PBEsol on HSE06 geometries run on 4H-SiC (P6_3mc), B(C)-P(C) complex, 4H polytype, charge +1, spin 1/2, on the quasi-cubic site of C and the quasi-cubic site of C, about C1 symmetry, nucleus: Si with 3 C at 1.88 to 1.89 Å and 1 B at 1.94 Å, 1.94 Å from the atom with the most spin, mean of 2 alike finished: net spin on the atom (in its Voronoi cell) = 0.007 electrons
DD-PBE0 on HSE06 geometries run on monoclinic HfO2 (P21/c), F on O's site next to La on Hf's site, charge +1, spin 1/2, on the O site with 3 Hf at a mean 2.08 Å, about C1 symmetry, nucleus: Hf with 7 O at 2.03 to 2.23 Å, 3.11 Å from the atom with the most spin finished: net spin on the atom (in its Voronoi cell) = -0.004 electrons
PBEsol on HSE06 geometries run on monoclinic ZrO2 (P2_1/c), N(O)-Ti(Zr) complex, charge 0, spin 1/2, on the O site with 3 Zr at a mean 2.09 Å, about C1 symmetry, nucleus: Zr with 6 O at 2.03 to 2.28 Å and 1 N at 2.24 Å, 2.24 Å from the atom with the most spin (remark: this charge is never the stable one) finished: net spin on the atom (in its Voronoi cell) = -0.006 electrons
DD-PBE0 on HSE06 geometries run on diamond cubic Si, Se(Si)-Ni(i) complex, charge +1, spin 1/2, about Cs symmetry, nucleus: Si with 4 Si at 2.35 to 2.36 Å, 5.8 Å from the atom with the most spin, mean of 2 alike (remark: probably depends on the cell's size) finished: net spin on the atom (in its Voronoi cell) = 0.007 electrons